Simulation summary

Task: estimate the MS2 result for cubic Fe3AlB (Pm-3m).
Answer: net magnetization 0.46 μB per atom

Task: estimate the PET-OMAD-S (machine-learned potential) result for hexagonal Cd3B2Si3C2 (P-6m2) (remark: without LO-TO splitting).
Answer: maximum zone-center phonon frequency (no LO-TO splitting) 733 cm⁻¹

Q: What does optB88-vdW give for B2NP (R3m) (+1.5% biaxial strain in the (0001) plane)?
A: The softest optical mode frequency at q = 0 (negative if unstable) is 305.7 cm⁻¹.

Q: What does PET-MAD-S 1.6 (machine-learned potential) give for rhombohedral Au4SnSb (R3)?
A: The E_form is 0.07 eV per atom.

Task: estimate the PET-OMat-S (machine-learned potential) result for trigonal Hf3Cr3CN5 (P3m1).
Answer: E_form -0.99 eV per atom

Task: estimate the PET-OMAD-S (machine-learned potential) result for cubic Cs4TiSe4 (P-43m).
Answer: mean atomic volume 39.2 Å³ per atom

Task: estimate the PBEsol result for a freestanding sheet of ZrSn3S8.
Answer: electron effective mass 0.36 m_0

Q: What does PBE give for rhombohedral In2GaAuSb4 (R3m)?
A: The ρ is 6.159 g/cc, the mean NN distance is 2.747 angstrom, the a-axis length is 4.508 angstrom, the c is 45.20 angstrom and the average distance from the Au site to its 4 nearest neighbors is 2.725 angstrom.

Task: estimate the HSE06@PBE result for monoclinic Lu4S5O (Cm).
Answer: calculated band gap Eg 2.87 eV

Task: estimate the r2SCAN result for hexagonal MoVTe4 (P-6m2).
Answer: net magnetization 0.17 μB per atom

Q: What does r2SCAN+rVV10 give for trigonal W2Re2SeTe7 (P3m1)?
A: The mean atomic volume is 25.2 Å³ per atom.

Task: estimate the rSCAN result for monoclinic FeCl2 (ferrous chloride) (C2/m) (at the lattice parameters of MnCl2) (remark: doubtful).
Answer: density of states within about 0.4 eV of the Fermi energy 0.814 states/eV per atom

Task: estimate the LAK result for a freestanding sheet of WSeS (tungsten sulfoselenide) (uniaxial strain εxx = +0.75%, x ∥ shortest lattice vector) (remark: doubtful).
Answer: electron affinity χ 3.59 eV

Q: What does PBEsol give for monoclinic MgZn2O3 (Cm) (Cm-ordered, unlike-pair fraction 44%)?
A: The mean atomic volume is 11.9 Å³ per atom.

Q: What does LDA give for cubic TlO4Cl (F-43m) ((001) in-plane biaxial strain of +1.5%)?
A: The electron effective mass is 0.75 m_0.

Task: estimate the revPBE result for monoclinic HfTiTa2Si8 (Pm) ((001) in-plane biaxial strain of -3.6%).
Answer: density of states within about 0.4 eV of the Fermi energy 0.388 states/eV per atom